Formula	Symmetry	System	Theory	Energy relative to the unstrained cell [meV/atom]	Mean in-plane stress, positive in tension [GPa]
TiTaRu2	P4/mmm	-2% equibiaxial strain in (110)	PET-MAD-S 1.6 (machine-learned potential)	12.21	-6.638